With DFT-r2SCAN, we obtain for a Si dangling bond (backed by three Si, a centre of the Pb family) with added OH near the interface of SiO2 on Si(001) (model 3) (0.9 Å into the Si from interface 1) (remark: one site in one model; one charge is only metastable; a lower structure may be missing; the passivant also bonds to other atoms; includes a wider rearrangement of the stack; its rebonding leaves an atom further out short of a bond; its depth differs with its charge; the same calculation in HSE06 missed its lab check) an ε(+1/0) − E_VBM, Si of -1.57 eV.
With TASK, we obtain for V_Si near the interface of HfO2-capped SiO2 on Si(001) (at a depth of 4.4 Å in the Si from interface 1, between its upper (001) surface and SiO2, site bound to 4 Si) (remark: one site in one model; one charge is only metastable; the defect moves or rebonds away from this site; a nearby site is lower; a lower state of another sort isn't counted; not converged with the cell's size; the same calculation in HSE06 missed its lab check) an ε(+2/+1) − E_VBM, Si of -0.06 eV.
Calculations on 2 added H at a regular Si-Si bond near the Si4O5N2/Si(001) interface (depth in a-Si4O5N2 = 0.1 Å, relative to interface 2) with TASK (remark: one site in one model; one charge is only metastable; the passivant doesn't stay bonded at the defect; the defect moves or rebonds away from this site; includes a wider rearrangement of the stack; the same calculation in HSE06 missed its lab check) yield an ε(+1/0) − E_VBM, Si of -1.38 eV.
With DFT-HSE06, we obtain for a Si vacancy near the Si3N4/Si(001) interface (5.4 Å into the Si from interface 1, at a site bonded to 4 Si) (remark: one site in one model; this method missed its lab check) an ε(0/-1) − E_VBM, Si of 0.96 eV, a CTL (0/-1) depth below the Si CBM of 0.17 eV, a thermodynamic charge-state transition energy (0/-1) measured from the valence band top of amorphous Si3N4 of 2.50 eV, a separation between the amorphous Si3N4 conduction-band edge and the 0/-1 trap level, EC − Et of 1.94 eV, an ε(-1/-2) − E_VBM, Si of 1.12 eV and a CTL (-1/-2) depth below the Si CBM of 0.01 eV.
Calculations on an interstitial H atom near the interface of a Si2N2O layer on Si(001) (bonded to 2 Si (charge +1) or 1 Si (charge -1), 5.6 Å into Si from interface 1) with DFT-r2SCAN (remark: one site in one model; its depth differs with its charge; the same calculation in HSE06 missed its lab check) yield an ε(+1/-1) − E_VBM, Si of 0.57 eV.